Relaxed structures from a DFT study of Ga on Al's site next to Hf on Al's site in Al2O3 (R-3c)

They can include metastable forms and reference structures, such as a clean host or a free molecule. Learned potentials proposed many of the starting structures, and made any amorphous part.

A periodic cell (Al74GaHfO114, charge +1), relaxed in r2SCAN:
190
Lattice="4.7594 10.9914 -4.332 7.1392 -9.6175 -4.332 -11.8986 -1.3739 -4.332" pbc="T T T"
O -0.736 -1.482 -11.91
O 1.652 0.113 -11.919
O -0.922 1.365 -11.924
Al 0.006 -0.004 -11.077
Al -0.021 -2.735 -10.584
Al -2.38 1.335 -10.605
Al 2.396 1.367 -10.602
O -3.836 -4.12 -9.751
O 0.752 1.236 -9.758
O 5.49 1.263 -9.751
O -1.584 2.8 -9.769
O 3.11 2.857 -9.755
O -3.922 4.093 -9.769
O -1.634 5.472 -9.769
O -1.651 -5.383 -9.744
O 0.91 -4.118 -9.741
O -1.657 -2.859 -9.742
O 3.096 -2.851 -9.724
O -4.033 -1.265 -9.744
O 0.724 -1.266 -9.743
O 5.494 -1.254 -9.743
O -1.456 -0.009 -9.742
O 3.306 -0.001 -9.749
O -4.034 1.256 -9.747
O 0.928 4.122 -9.747
Al -4.748 -5.491 -8.924
Al -0.007 -5.495 -8.898
Al -2.385 -1.38 -8.901
Al 2.374 -1.364 -8.899
Al 7.143 -1.368 -8.898
Al -4.85 2.693 -8.923
Al 0.092 2.698 -8.923
Al 4.756 2.742 -8.914
Al -2.383 6.975 -8.923
Al -4.741 -8.264 -8.439
Al -2.374 -4.121 -8.421
Al 2.379 -4.113 -8.403
Al -4.762 -0.015 -8.422
Al -0.005 -0.018 -8.421
Al 4.76 -0.002 -8.423
Al 9.516 -0.006 -8.421
Al 2.393 4.127 -8.422
Al -4.772 8.252 -8.422
Hf -2.38 4.122 -8.33
O -0.919 -9.612 -7.585
O -3.102 -8.359 -7.586
O -5.419 -6.755 -7.603
O -0.726 -6.757 -7.581
O -3.288 -5.491 -7.58
O 1.463 -5.496 -7.584
O -5.482 -4.229 -7.592
O -0.726 -4.233 -7.579
O 4.032 -4.235 -7.584
O -3.109 -2.644 -7.578
O 1.646 -2.636 -7.574
O 6.407 -2.642 -7.584
O -5.685 -1.374 -7.587
O -0.925 -1.379 -7.575
O 3.836 -1.371 -7.583
O 8.595 -1.377 -7.579
O -3.112 -0.133 -7.574
O 1.646 -0.116 -7.58
O 6.409 -0.116 -7.581
O -5.528 1.467 -7.589
O -0.725 1.493 -7.582
O 4.033 1.479 -7.585
O 8.786 1.47 -7.58
O 1.493 2.723 -7.589
O 6.21 2.743 -7.586
O 8.758 3.948 -7.602
O -5.484 4.003 -7.582
O 4.031 4.008 -7.587
O -7.871 5.612 -7.575
O 1.67 5.615 -7.574
O -5.699 6.882 -7.574
O -0.931 6.869 -7.582
O -3.106 8.175 -7.589
O -3.375 2.605 -7.541
O -0.569 4.018 -7.541
O -3.196 5.742 -7.541
Ga -7.14 -6.87 -6.876
Al -2.372 -6.874 -6.744
Al 2.378 -6.875 -6.746
Al 0 -2.75 -6.736
Al -4.76 -2.741 -6.746
Al 4.756 -2.744 -6.746
Al 9.516 -2.747 -6.736
Al -2.364 1.303 -6.697
Al -7.162 1.37 -6.74
Al 2.394 1.356 -6.74
Al 7.13 1.368 -6.744
Al -4.83 5.517 -6.697
Al 0.053 5.545 -6.697
Al 4.753 5.492 -6.746
Al -2.372 9.639 -6.74
Al 2.383 -9.62 -6.256
Al -4.727 -5.476 -6.273
Al -0.002 -5.495 -6.256
Al 4.759 -5.496 -6.255
Al -7.142 -1.356 -6.27
Al -2.381 -1.398 -6.252
Al 2.375 -1.376 -6.256
Al 7.14 -1.373 -6.256
Al 4.745 2.737 -6.27
Al -9.519 2.752 -6.256
Al 2.401 6.881 -6.252
Al 7.105 6.888 -6.273
Al -4.788 2.716 -6.23
Al 0.041 2.739 -6.23
Al -2.393 6.91 -6.23
O 3.105 -8.135 -5.426
O 0.919 -6.872 -5.42
O 5.68 -6.868 -5.411
O -1.648 -5.608 -5.412
O 3.11 -5.607 -5.411
O 7.872 -5.608 -5.426
O -8.794 -4.005 -5.415
O -4.025 -4.005 -5.41
O 0.726 -4.01 -5.419
O 5.487 -4.013 -5.411
O -1.456 -2.753 -5.41
O -6.206 -2.714 -5.426
O 3.3 -2.744 -5.426
O -8.79 -1.483 -5.423
O -4.026 -1.487 -5.411
O 0.727 -1.486 -5.412
O 5.487 -1.483 -5.42
O -6.413 0.116 -5.417
O -1.65 0.099 -5.409
O 3.107 0.109 -5.419
O -8.599 1.376 -5.419
O -3.84 1.359 -5.392
O 0.925 1.364 -5.411
O 5.678 1.373 -5.423
O -6.421 2.637 -5.411
O -1.65 2.644 -5.439
O 3.105 2.632 -5.417
O -4.025 4.227 -5.439
O 0.742 4.239 -5.392
O 5.453 4.226 -5.426
O -1.466 5.493 -5.439
O 3.3 5.501 -5.411
O 0.738 6.765 -5.409
O 5.48 6.761 -5.41
O 3.112 8.359 -5.41
O 0.923 9.616 -5.412
Al 4.757 -8.257 -4.592
Al -2.372 -4.123 -4.569
Al 2.369 -4.114 -4.592
Al -9.513 0 -4.582
Al -4.766 -0.009 -4.567
Al 0.002 -0.006 -4.566
Al 4.756 0.006 -4.582
Al -2.38 4.122 -4.564
Al 2.39 4.121 -4.567
Al 4.756 8.251 -4.569
Al 2.352 -6.877 -4.107
Al -4.743 -2.743 -4.089
Al -0.004 -2.743 -4.089
Al 4.766 -2.721 -4.107
Al -7.138 1.376 -4.091
Al -2.387 1.369 -4.071
Al 2.377 1.374 -4.091
Al 0.007 5.492 -4.071
Al 4.746 5.508 -4.089
O 1.643 -5.381 -3.26
O 3.799 -4.064 -3.271
O 4.03 -1.255 -3.254
O -5.491 1.26 -3.251
O -0.732 1.267 -3.252
O 4.023 1.262 -3.253
O -3.108 2.862 -3.252
O 1.653 2.858 -3.251
O -0.925 4.121 -3.252
O -0.916 -4.118 -3.246
O -3.104 -2.859 -3.243
O 1.639 -2.849 -3.248
O -5.483 -1.264 -3.248
O -0.731 -1.26 -3.247
O -3.301 -0.004 -3.242
O 1.454 0.002 -3.249
O 3.835 4.128 -3.248
O 1.653 5.387 -3.242
Al -2.379 -1.372 -2.404
Al 2.379 -1.364 -2.412
Al 0.004 2.749 -2.414
Al 0 -0.002 -1.924
O 0.92 -1.371 -1.08
O -1.65 -0.114 -1.087
O 0.731 1.484 -1.088

A periodic cell (Al74GaHfO114, charge -1), relaxed in r2SCAN:
190
Lattice="4.7594 10.9914 -4.332 7.1392 -9.6175 -4.332 -11.8986 -1.3739 -4.332" pbc="T T T"
O -0.897 1.276 -12.017
O -0.733 -1.502 -11.918
O 1.668 0.102 -11.919
Al 0.024 -0.018 -11.084
Hf -2.38 4.122 -10.692
Al -0.007 -2.751 -10.588
Al -2.374 1.233 -10.641
Al 2.395 1.361 -10.589
O -1.398 2.519 -9.927
O -4.259 4.072 -9.927
O -3.818 -4.13 -9.768
O -1.442 -0.082 -9.763
O 3.117 2.854 -9.756
O -1.638 -5.389 -9.747
O 0.918 -4.12 -9.74
O -1.648 -2.871 -9.745
O 3.099 -2.845 -9.706
O -4.037 -1.277 -9.74
O 0.74 -1.285 -9.749
O 5.491 -1.258 -9.738
O 3.314 -0.003 -9.743
O -4.03 1.24 -9.741
O 0.784 1.208 -9.733
O 5.49 1.262 -9.744
O 0.94 4.133 -9.741
Al -4.75 -5.494 -8.924
Al 0.003 -5.496 -8.899
Al -2.383 -1.396 -8.899
Al 2.379 -1.368 -8.895
Al 7.137 -1.377 -8.899
Al -4.815 2.733 -8.897
Al 0.04 2.707 -8.897
Al 4.758 2.748 -8.907
Al -2.365 6.924 -8.897
Al -4.76 -8.253 -8.413
Al -2.359 -4.116 -8.431
Al 2.383 -4.114 -8.411
Al -4.755 0.005 -8.423
Al 0 -0.015 -8.429
Al 4.759 -0.003 -8.422
Al 9.513 -0.022 -8.431
Al 2.373 4.123 -8.423
Al -4.758 8.237 -8.423
Ga -2.38 4.122 -8.173
O -5.416 -4.163 -7.685
O -0.915 -9.612 -7.581
O -3.101 -8.368 -7.58
O -0.722 -6.759 -7.581
O -5.368 -6.722 -7.601
O -3.236 -5.478 -7.581
O 1.464 -5.496 -7.578
O -0.717 -4.231 -7.584
O 4.031 -4.234 -7.573
O -3.093 -2.632 -7.586
O 1.649 -2.635 -7.573
O 6.407 -2.642 -7.578
O -5.682 -1.354 -7.587
O -0.915 -1.381 -7.576
O 3.839 -1.369 -7.578
O 8.593 -1.386 -7.584
O -3.104 -0.127 -7.578
O 1.652 -0.122 -7.574
O 6.406 -0.118 -7.581
O 8.772 1.419 -7.581
O -5.532 1.467 -7.586
O -0.72 1.465 -7.563
O 4.031 1.476 -7.581
O 1.495 2.719 -7.586
O 6.202 2.748 -7.58
O 8.76 3.887 -7.601
O -5.511 4.012 -7.563
O 4.013 4 -7.587
O -7.878 5.604 -7.576
O 1.661 5.619 -7.578
O -5.697 6.873 -7.578
O -0.91 6.888 -7.563
O -3.103 8.178 -7.586
O -3.396 2.634 -7.495
O -0.584 3.986 -7.495
O -3.161 5.745 -7.495
Al -4.756 -2.718 -6.752
Al 4.732 5.484 -6.752
Al -2.363 -6.885 -6.738
Al 2.379 -6.877 -6.733
Al 9.516 -2.754 -6.739
Al 0.006 -2.747 -6.739
Al 4.753 -2.744 -6.733
Al -2.374 1.341 -6.719
Al -7.155 1.375 -6.739
Al 2.386 1.36 -6.739
Al 7.117 1.366 -6.738
Al -4.791 5.506 -6.719
Al 0.025 5.518 -6.719
Al -2.371 9.63 -6.739
Al 2.38 -9.622 -6.255
Al 0.007 -5.493 -6.253
Al -4.641 -5.42 -6.309
Al -7.136 -1.354 -6.257
Al -2.374 -1.379 -6.256
Al 2.375 -1.373 -6.255
Al 7.138 -1.382 -6.253
Al 4.74 2.74 -6.257
Al -9.516 2.75 -6.255
Al 2.38 6.877 -6.256
Al 7.014 6.935 -6.309
Al 4.759 -5.496 -6.241
Al -4.771 2.728 -6.231
Al 0.023 2.748 -6.231
Al -2.392 6.89 -6.231
O -6.243 -5.218 -5.595
O 3.103 -8.144 -5.431
O 0.919 -6.882 -5.43
O 5.685 -6.866 -5.412
O -1.636 -5.605 -5.408
O 3.11 -5.613 -5.412
O 7.881 -5.606 -5.431
O -8.81 -4 -5.409
O -3.968 -3.956 -5.431
O 0.725 -3.99 -5.436
O 5.483 -4.009 -5.412
O -6.198 -2.673 -5.402
O -1.45 -2.74 -5.413
O 3.294 -2.737 -5.431
O -8.791 -1.475 -5.424
O -4.018 -1.465 -5.417
O 0.726 -1.472 -5.415
O 5.479 -1.477 -5.43
O -6.414 0.124 -5.411
O -1.651 0.108 -5.408
O 3.107 0.11 -5.412
O -8.598 1.376 -5.412
O -3.846 1.359 -5.374
O 0.924 1.369 -5.406
O 5.672 1.368 -5.424
O -6.416 2.637 -5.406
O -1.652 2.635 -5.408
O 3.099 2.627 -5.411
O -4.031 4.234 -5.408
O 0.746 4.233 -5.374
O 5.413 4.212 -5.402
O -1.457 5.495 -5.408
O 3.276 5.497 -5.417
O 0.732 6.76 -5.408
O 5.409 6.785 -5.431
O 3.097 8.358 -5.413
O 0.912 9.608 -5.415
Al 4.755 -8.254 -4.592
Al -2.36 -4.114 -4.567
Al 2.373 -4.114 -4.592
Al -9.519 -0.001 -4.575
Al -4.765 -0.003 -4.563
Al -0.002 0.003 -4.567
Al 4.759 0.001 -4.575
Al -2.38 4.122 -4.559
Al 2.385 4.119 -4.563
Al 4.742 8.257 -4.567
Al 2.371 -6.865 -4.081
Al -4.747 -2.74 -4.097
Al -0.016 -2.732 -4.099
Al 4.767 -2.743 -4.081
Al -7.137 1.375 -4.09
Al -2.389 1.373 -4.079
Al 2.376 1.375 -4.09
Al 0.005 5.488 -4.079
Al 4.746 5.502 -4.097
O 1.553 -5.357 -3.353
O -0.934 -4.11 -3.254
O 3.745 -4.035 -3.269
O -0.738 -1.254 -3.252
O -3.107 -2.85 -3.244
O 1.602 -2.812 -3.249
O -5.48 -1.256 -3.242
O 4.038 -1.25 -3.248
O -3.303 -0.002 -3.241
O 1.454 0.007 -3.249
O -5.494 1.261 -3.247
O -0.733 1.268 -3.246
O 4.022 1.266 -3.249
O -3.109 2.86 -3.241
O 1.654 2.855 -3.247
O -0.923 4.121 -3.241
O 3.827 4.126 -3.242
O 1.653 5.385 -3.241
Al -2.384 -1.369 -2.407
Al 2.383 -1.352 -2.406
Al 0.006 2.751 -2.401
Al -0.007 0.004 -1.921
O 0.912 -1.362 -1.076
O -1.668 -0.125 -1.104
O 0.74 1.489 -1.098
